At the PBE0-D3(BJ)//ωB97X-D3(BJ) level, the gas-phase dissociative ionization e⁻ + Hf(OH) → Hf + OH⁺ + 2 e⁻ (remark: not checked against measurements; an atom's spin-orbit lowering may be too small) shows a thermochemical onset at 0 K of 18.51 eV. According to RPBE//rev-vdW-DF2, SiH3/W(110) (periodic surface cell of 1.14 square nanometres) (remark: at best metastable in rev-vdW-DF2) has a mean reaction energy per adsorbate for forming the adlayer from SiH4(g) and H2(g), at 5.3 nm⁻² of -1.77 eV, a mean reaction energy per adsorbate for forming the adlayer from SiH4(g) and H2(g), at 6.1 nm⁻² of -1.54 eV and a mean reaction energy per adsorbate for forming the adlayer from SiH4(g) and H2(g), at 7.0 nm⁻² of -1.15 eV. According to RPBE, Hf_Al in CsCl-type AlRu (remark: not checked against measurements) has an isotropic elastic dipole (positive for lattice expansion) of 9.7 eV. According to transition-state theory on r2SCAN+rVV10, the reaction O-[C6H11]* + Ru(EtCp)2 → O-Ru(EtCp)* + [C6H11]EtCp (Ru(EtCp)2 = bis(ethylcyclopentadienyl)ruthenium) at a full inhibitor layer of 3-hexyne (bound by hexyne + H* → C6H11*; 2.5 per nm²) on a-HfO2 with a surface OH coverage of 6.7 per nm² (A = 1.19 nm², P = 10 Pa) (remark: not checked against measurements; an unconfirmed saddle; one patch of a glass that a learned potential made; the separated products may be too high; with estimated vibrations) has a log10 of net reaction events per site per second at 150 °C, disregarding competing reactions of -36.4, a log10 of net reaction events per site per second at 250 °C, disregarding competing reactions of -29.8 and a log10 of net reaction events per site per second at 350 °C, disregarding competing reactions of -25.3. According to PW6B95-D3(BJ)//ωB97X-D3(BJ), the gas-phase ligand exchange Ni(tmeda)Cl2 + AlH3 → NiH(tmeda)Cl + AlH2Cl (tmeda: tetramethylethylenediamine) (remark: not checked against measurements; a ground state's spin is unsure) has a ΔH_rxn at 298 K of 8.0 kJ mol⁻¹. At the r2SCAN ΔSCF on r2SCAN+rVV10 geometries level, an N atom (in C12H31AlN3; bonded to H, 2 C and Al; donating an H bond to O) of reacted Al(NEt2)3 (turned into C12H31AlN3 (with H from the slab, on O)) on SiO2(101) (α-cristobalite, single SiOH: 4.9 nm⁻²) (areal coverage of 0.61 per square nanometer) (remark: its lab check passed, but had no case like this; other products may be lower) shows a binding energy E_b of the nitrogen 1s level with respect to the vacuum level of the surface without adsorbates (calibrated to one measured line) of 405.96 eV. According to LAK on r2SCAN geometries, Ga-doped Si3Ge (P-4m2, 6.25% of Ge sites substituted, 7.5×10²⁰ cm⁻³) (ordered alloy, neutral dopants in a periodic supercell, undoped r2SCAN lattice parameters, without SOC) (remark: not checked against measurements) has a doping-induced valence band edge shift (aligned at the host cores) of 0.114 eV, a remaining spectral weight at the top of the valence band of 97 %, a proportion of the VBM wavefunction residing on Ga of 4.2 %, a doping-induced conduction band edge shift (aligned at the host cores) of 0.071 eV, a spectral weight retained by the conduction band edge of 98 % and a fraction of the conduction band edge state on gallium of 1.8 %. According to scalar-relativistic MP2, a single gas-phase pair of neutral Si and Kr atoms (lowest state found, impact parameter b = 0, vs. E_cm) (remark: not checked against measurements) has an apsis of the collision at 1 eV of 2.225 Å, an apsis of the collision at 3 eV of 1.938 Å, an apsis of the collision at 10 eV of 1.622 Å, an apsis of the collision at 30 eV of 1.339 Å, an apsis of the collision at 100 eV of 1.019 Å and an apsis of the collision at 300 eV of 0.737 Å. According to r2SCAN on r2SCAN+rVV10 geometries, La_Hf–V_O pair at the 180° (010) DW in polar o-phase Hf0.5Zr0.5O2 (Pca2_1) (tetragonal distortion pattern retained, polar layers in registry, alternating cation planes along [001], q = +1, defect pair at fractional coordinates (0, 0, 0) and (-0.25, -0.25, -0.25) of the nonpolar parent, 3-coordinate O site, 53 Å² of wall per pair, wall migration without oxygen leaving its cation tetrahedron) (remark: not checked against measurements) has a domain-wall propagation barrier in the absence of the defect, at equal wall area of 0.158 eV. According to r2SCAN+rVV10, the reaction O-H* + HfCl4 → O-HfCl3* + HCl at a full inhibitor layer of acetylacetone (enol) (bound by Hacac + OH* → C5H7O2* + H2O; 2.0 per nm²), less one molecule per cell, on a-TiO2 with a surface OH coverage of 4.1 per nm² (1.46 nm² periodic slab model) (remark: not checked against measurements; one patch of a glass that a learned potential made) has an E_TS relative to the separated reactants of -0.92 eV, an activation energy from the adsorbed state of 0.77 eV, a transition-state destabilization by the inhibitor (positive if raised), inhibited minus uninhibited surface at their respective best sites of 0.55 eV, an energy of the adsorbed products relative to the separated reactants of -1.45 eV and a ΔE, separated reactants → separated products of -1.01 eV. According to HSE06 hybrid DFT, amorphous gallium-zinc oxide with a cation ratio of Ga:Zn = 5:1 (remark: a learned potential made the glass; this method's gaps are too narrow, to judge by measurements; larger cells give narrower gaps) has a theoretical E_g with tail states of 3.41 eV. According to r2SCAN meta-GGA, the inversion domain boundary of the type IDB* on (10-10) in ZnO (space group P63mc) (repeated every 31 Å) (remark: not checked against measurements) has a theoretical E_g without the fault of 1.259 eV. At the ωB97M-V//ωB97X-D3(BJ) level, the gas-phase dissociation AlMeCl2 → AlCl2 + CH3 (remark: not checked against measurements) shows a bond cleavage energy at 0 K of 3.66 eV. At the HSE06 + Boltzmann transport with a constant mean free path level, AlCuPt2 (space group P4/mmm, tetragonal) (r2SCAN-relaxed structure) (remark: not checked against measurements) shows a [ρ(B) − ρ(0)]/ρ(0) (orbital, B ⊥ J, mean of three axes, Bλ = 100 T nm) of 1.8 %, a [ρ(B) − ρ(0)]/ρ(0) (orbital, B ⊥ J, mean of three axes, Bλ = 1000 T nm) of 57 %, an orbital Δρ_∥/ρ_0 averaged over three axes at Bℓ = 100 T·nm of 0.81 % and an orbital Δρ_∥/ρ_0 averaged over three axes at Bℓ = 1000 T·nm of 21 %. At the DFT (PBEsol) level, AlN, layered hexagonal, buckling suppressed by constraint, cation-site dopants Mg (8.33%) and Ta (4.17%) (σ = 0, single SQS configuration, Al42Mg4Ta2N48) (remark: not checked against measurements) shows a cell parameter a of 3.339 Å and a c lattice parameter of 4.174 Å. According to transition-state theory on r2SCAN+rVV10, bis(hexafluoroacetylacetonato)copper adsorbed on bare Cu(111) (1.48 nm² cell) (remark: a lower, reacted state exists; the adsorbed molecule has a nearly broken bond) has an Arrhenius activation energy of molecular desorption at 250 °C of 1.87 eV, a lg(A/s⁻¹) for desorption of the undissociated molecule, T = 250 °C of 16.6, a base-10 logarithm of the rate constant for desorption of the intact molecule in s⁻¹ at 150 °C of -5.7, a base-10 logarithm of the rate constant for desorption of the intact molecule in s⁻¹ at 250 °C of -1.5, a base-10 logarithm of the rate constant for desorption of the intact molecule in s⁻¹ at 350 °C of 1.4 and a base-10 logarithm of the rate constant for desorption of the intact molecule in s⁻¹ at 450 °C of 3.5. At the rev-vdW-DF2//r2SCAN+rVV10 level, the reaction Hf(HCOO)* + 3 F* → Hf vacancy + HfF3(HCOO)(g) at a top Hf atom (originally bonded to 6 F) on amorphous HfF4 model (in-plane supercell area: 1.39 nm2) (remark: not checked against measurements; one site of one small amorphous model) shows a ΔE_des of the etch product of 2.72 eV. At the LC-ωPBE level, an N dangling bond (backed by three Ga) near the interface of Si3N4 on GaN(1-100) (1.0 Å into the GaN from interface 2, total charge 0, reaction: N• + H2 → N-H + H) (remark: one path at one site in one model; a doubtful saddle; no saddle lies above both ends; more than one step, with one saddle converged; not checked against measurements) shows a reverse reaction barrier of 1.24 eV. According to r2SCAN-D4//ωB97X-D3(BJ), the gas-phase abstraction pathway from MoF5 + H to MoF4 + HF (remark: the same calculation in ωB97M-V missed its lab check on activation energies) has a ΔH‡(298 K) relative to separated reactants on the triplet surface of 14.3 kJ mol⁻¹. At the r2SCAN+rVV10 level, a free-standing (101)-cut membrane of rutile-structured SnO2 (P42/mnm) comprising 6 cationic layers (each face with 1 extra O in peroxide form per 27 Å² surface cell) (remark: not checked against measurements; the k-mesh can miss a band edge) shows a bulk-referenced electron affinity (average of the two surfaces) of 6.88 eV. At the RPBE//rev-vdW-DF2 level, dissociation of adsorbed MoO2I2 into MoOI2* and O* on Si-terminated Mo5Si3(110) (remark: this method puts whole depositions too far uphill) shows a reaction energy for separately adsorbed reactants and products of -0.91 eV. According to optB88-vdW//rev-vdW-DF2, the reaction Ru(dmbd)(CO)3(g) + 1/2 (CH3)3CNH2(g) → Ru(s) + 3/2 dmbd(g) + 3/2 CO2(g) + 1/2 HCN(g) (dmbd: 2,3-dimethylbutadiene) (remark: this method missed its lab check, putting depositions too far uphill) has an electronic contribution to the reaction energy of 0.81 eV, a Gibbs free energy of reaction at 200 °C and 1 bar partial pressure of each gas of -0.56 eV, a Gibbs free energy of reaction at 300 °C and 1 bar partial pressure of each gas of -0.83 eV and a Gibbs free energy of reaction at 400 °C and 1 bar partial pressure of each gas of -1.09 eV. At the r2SCAN+rVV10//rev-vdW-DF2 level, the surface reaction CH3N(CH3)CH2CH2NCH3_ads → CH3NCH2CHN(CH3)CH3_ads + H_ads on NiSi(111), Ni/Si termination (remark: the same calculation in rev-vdW-DF2 missed its lab check) shows an activation barrier relative to the adsorbed reactant of 1.21 eV. According to harmonic transition-state theory on optB88-vdW//rev-vdW-DF2, the reaction Al(CH2CHCH2)* → Al* + CH2CHCH2* on Al/Ni-terminated NiAl(110) (remark: the same calculation in rev-vdW-DF2 missed its lab check on barriers; the saddle has no imaginary mode on a rigid slab) has a log10(k_f/s⁻¹) at 200 °C of -0.9, a log10(k_f/s⁻¹) at 300 °C of 1.3, a log10(k_f/s⁻¹) at 400 °C of 2.8 and a 300 °C reverse rate constant per site at unit coverages, log10(k/s⁻¹) of 9.2.